Computed values

1. Cs2PbO2 (P-1), K incorporated on the Cs sublattice (site 3 of 4), 1 in every 16 substituted: DFT (r2SCAN) energy of substitution 0.1 eV
2. RbKMg2BiSb (Imm2): DFT (r2SCAN) ρ_calc 4.101 g cm⁻³, mean nearest-neighbour distance 3.192 angstrom, cell length a 6.917 angstrom, b-axis lattice constant 6.920 angstrom, lattice parameter c 17.05 angstrom, average distance from Bi to its 4 nearest neighbors 2.990 angstrom
3. LaScNi2Si2 (P-3m1), (11-20) face, film 6.2 angstroms in thickness: PET-OMat-S (machine-learned potential) γ_surf 1.5 J/m²
4. ordered In0.75Ga0.25Te0.5Se0.5 (P3m1), neutral Ga vacancy (site 1 of 2), 48-site supercell, all Δμ = 0 relative to the elemental phases: MACE-MPA-0+D3(BJ) (machine-learned potential) energy of formation 2.3 eV
5. MnNiZn3Cd3 (Amm2): PET-OMat-S (machine-learned potential) formation energy from the elements 0.1 eV atom⁻¹
6. HfCrAl6 (P4/mmm), neutral Cr vacancy, periodic cell with 32 atoms: r2SCAN+rVV10 electronic DOS in a window of about ±0.4 eV centered on the Fermi energy 0.296 states/eV per atom, degree of spin polarisation around EF -18.52 %, total magnetization of the cell 5.464 μ_B, largest atomic spin magnetic moment 2.741 μ_B
7. Mg3V2O8 (Cmce), Pt substituting for V, 1 in 4: PBEsol+SOC (remark: doubtful) computed largest gap near EF 1.000 eV [expt.: undoped Mg3V2O8 (Cmce): optical gap 3.85 eV (fundamental absorption boundary, optical absorption)]
8. TiW (R3), Nb incorporated on the Ti sublattice (12-fold site), 1 in every 16 substituted: r2SCAN+rVV10 electronic DOS in a window of about ±0.4 eV centered on the Fermi energy 0.943 states/eV per atom
9. TiRu4Al3 (I4/mmm): r2SCAN+rVV10 electronic DOS in a window of about ±0.4 eV centered on the Fermi energy 0.655 states/eV per atom
10. SrInAlTe4 (P4/nbm): TM computed minimum direct band gap 1.296 eV
11. cubic Laves phase NbCr2, Bi incorporated on the Cr sublattice, 1 in every 16 substituted: DFT (r2SCAN) energy of substitution 1.5 eV
12. ordered Zr0.5Ti0.5Te2 (P2/m): rVV10 electronic DOS in a window of about ±0.4 eV centered on the Fermi energy 0.484 states/eV per atom
13. YPtSi2 (P21/m), neutral Si vacancy (4-fold site), 32-site supercell, all Δμ = 0 relative to the elemental phases: optB86b-vdW (remark: doubtful: it includes the strain energy of another functional's geometry) energy of formation 1.4 eV
14. ZrNi2Si, (10-10) slab, film thickness ~10 Å, plane indexed on the ordered lattice: DFT (r2SCAN) work function Φ 3.6 eV
15. CaGa4 (I4/mmm), (100) surface, 6.5 Å film: DFT (r2SCAN) mean nearest-neighbour distance 2.706 angstrom, geometric slab thickness excluding atomic radii 4.625 angstrom, min. internuclear distance 2.532 angstrom
16. Co2PtNi3 (Amm2), neutral Ni vacancy (next to 4 Co, 6 Ni and 2 Pt), periodic cell with 36 atoms: DFT (PBEsol) electronic DOS in a window of about ±0.4 eV centered on the Fermi energy 1.197 states/eV per atom, degree of spin polarisation around EF -64.13 %, total magnetization of the cell 34.87 μ_B, largest atomic spin magnetic moment 1.868 μ_B